Compound	Space group	Method	Remark	net magnetization [Bohr magnetons per atom]
monoclinic Nb5LiO8	P2_1/c	DFT-r2SCAN	-	0.0
trigonal tin dioxide	P-3m1	r2SCAN+rVV10	-	0.0
tetragonal PaAlCl8	I-4	DFT-r2SCAN	-	0.0
alluaudite-like Na3In2P3O12	-	DFT-r2SCAN	-	0.0
monoclinic ZrPtBa3S6	C2/c	DFT-r2SCAN	-	0.0
triclinic Cd10AgGdO8S4	P1	DFT-r2SCAN	the magnetic order is undecided	0.3
tetragonal AuBe8Ag15Ge8O32	I-4	DFT-HSE06	-	0.0
trigonal Al7Si28BC28N8	P3m1	DFT-HSE06	-	0.0
rhombohedral Sc5SeS4	R-3m	DFT-r2SCAN	-	0.0
tetragonal MgSr4SiTe2Se	P4/nmm	r2SCAN+rVV10	-	0.0
tetragonal SnZnCs2Se4	P4_2/mcm	r2SCAN+rVV10	-	0.0
zinc-blende PbTe	F-43m	r2SCAN+rVV10	-	0.0